compound	case	functional	remark	total EI cross section (50 eV) [Å²]	total EI cross section (70 eV) [Å²]	total EI cross section (100 eV) [Å²]	total EI cross section (200 eV) [Å²]	total EI cross section (500 eV) [Å²]	total EI cross section (1000 eV) [Å²]
gaseous Y(MeCp)2	name: bis(methylcyclopentadienyl)yttrium	binary-encounter-Bethe (BEB) theory on G0W0 levels//ωB97X-D3(BJ)	not checked against measurements	35.3	36.4	34.7	26.9	15.5	9.33
gaseous Ru(dmbd)(CO)2	name: dicarbonyl(2,3-dimethylbutadiene)ruthenium	binary-encounter-Bethe (BEB) theory on G0W0 levels//ωB97X-D3(BJ)	not checked against measurements	27.3	29.0	28.4	22.9	13.6	8.32
gaseous InMe2(NH3)	name: amminedimethylindium	binary-encounter-Bethe (BEB) theory on G0W0 levels//ωB97X-D3(BJ)	not checked against measurements	15.0	15.6	15.0	11.9	7.08	4.32
gaseous SiMe2(SiH3)	name: dimethyl(silyl)silicon	binary-encounter-Bethe (BEB) theory on G0W0 levels//ωB97X-D3(BJ)	not checked against measurements	15.0	15.1	14.1	10.6	5.90	3.51
gaseous GaMe(NiPr2)	name: (diisopropylamido)(methyl)gallium	binary-encounter-Bethe (BEB) theory on G0W0 levels//ωB97X-D3(BJ)	not checked against measurements	25.8	27.1	26.2	20.8	12.4	7.58
gaseous Rh(Me-amd)	name: (N,N'-dimethylacetamidinato)rhodium	binary-encounter-Bethe (BEB) theory on G0W0 levels//ωB97X-D3(BJ)	not checked against measurements; a ground state's spin is unsure	25.1	26.0	25.2	20.0	11.8	7.15
gaseous SnH(NH2)2	name: diamidohydridotin	binary-encounter-Bethe (BEB) theory on G0W0 levels//ωB97X-D3(BJ)	not checked against measurements	10.3	10.6	10.1	7.75	4.44	2.66
gaseous Ge(OH)(iPr-amd)	name: (N,N'-diisopropylacetamidinato)(hydroxo)germanium	binary-encounter-Bethe (BEB) theory on Hartree-Fock orbitals with an ωB97M-V threshold	not checked against measurements	26.7	28.6	28.1	22.5	13.2	8.04
gaseous ZrF(NH2)	name: amidofluorozirconium	binary-encounter-Bethe (BEB) theory on G0W0 levels//ωB97X-D3(BJ)	not checked against measurements; a ground state's spin is unsure	9.41	9.81	9.54	7.69	4.61	2.82
gaseous Ru(EtCp)Me	name: (ethylcyclopentadienyl)(methyl)ruthenium	binary-encounter-Bethe (BEB) theory on G0W0 levels//ωB97X-D3(BJ)	not checked against measurements	28.5	29.6	28.5	22.4	13.0	7.88
gaseous CoCp(chd)	name: (1,3-cyclohexadiene)(cyclopentadienyl)cobalt	binary-encounter-Bethe (BEB) theory on G0W0 levels//ωB97X-D3(BJ)	not checked against measurements	30.2	32.2	31.7	25.9	15.7	9.65
gaseous Co(iPr-amd)	name: (N,N'-diisopropylacetamidinato)cobalt	binary-encounter-Bethe (BEB) theory on G0W0 levels//ωB97X-D3(BJ)	not checked against measurements	31.3	33.3	32.7	26.7	16.2	9.99
gaseous Ir(N2)	name: (dinitrogen)iridium	binary-encounter-Bethe (BEB) theory on G0W0 levels//ωB97X-D3(BJ)	not checked against measurements	10.9	11.3	10.9	8.74	5.20	3.17
gaseous Pd(OH)(Me-amd)	name: (N,N'-dimethylacetamidinato)(hydroxo)palladium	binary-encounter-Bethe (BEB) theory on Hartree-Fock orbitals with an ωB97M-V threshold	not checked against measurements	18.5	20.2	20.2	16.8	10.2	6.28
gaseous Nb(O)Me	name: methyloxoniobium	binary-encounter-Bethe (BEB) theory on G0W0 levels//ωB97X-D3(BJ)	not checked against measurements	10.6	11.0	10.7	8.44	4.97	3.02
gaseous Si(OEt)3	name: triethoxosilicon	binary-encounter-Bethe (BEB) theory on G0W0 levels//ωB97X-D3(BJ)	not checked against measurements	24.0	25.7	25.3	20.4	12.1	7.38
gaseous Ta(NtBu)(OH)	name: (tert-butylimido)(hydroxo)tantalum	binary-encounter-Bethe (BEB) theory on G0W0 levels//ωB97X-D3(BJ)	not checked against measurements; spin-contaminated	21.3	22.2	21.4	16.8	9.83	5.95
gaseous VH(NHMe)3	name: hydridotris(methylamido)vanadium	binary-encounter-Bethe (BEB) theory on G0W0 levels//ωB97X-D3(BJ)	not checked against measurements	21.2	22.5	22.0	17.6	10.4	6.35
gaseous Ge(Me-amd)2	name: bis(N,N'-dimethylacetamidinato)germanium	binary-encounter-Bethe (BEB) theory on Hartree-Fock orbitals with an ωB97M-V threshold	not checked against measurements	30.2	32.1	31.2	24.8	14.5	8.80
gaseous MoS	name: molybdenum monosulfide	binary-encounter-Bethe (BEB) theory on G0W0 levels//ωB97X-D3(BJ)	not checked against measurements	11.2	11.1	10.3	7.77	4.40	2.62
gaseous Mo(CO)(NH3)	name: ammine(carbonyl)molybdenum	binary-encounter-Bethe (BEB) theory on G0W0 levels//ωB97X-D3(BJ)	not checked against measurements	15.1	15.5	14.8	11.6	6.83	4.13
gaseous Mo(CO)4(PMe3)	name: tetracarbonyl(trimethylphosphine)molybdenum	binary-encounter-Bethe (BEB) theory on G0W0 levels//ωB97X-D3(BJ)	not checked against measurements	30.3	32.3	31.7	25.6	15.3	9.31
gaseous CoCp(C4H6)	name: (butadiene)(cyclopentadienyl)cobalt	binary-encounter-Bethe (BEB) theory on Hartree-Fock orbitals with an ωB97M-V threshold	not checked against measurements; its ionization threshold is unsure	21.9	23.7	23.6	19.6	12.0	7.44
gaseous Te(NHMe)(NEtMe)	name: (ethylmethylamido)(methylamido)tellurium	binary-encounter-Bethe (BEB) theory on Hartree-Fock orbitals with an ωB97M-V threshold	not checked against measurements	19.3	20.2	19.5	15.2	8.82	5.32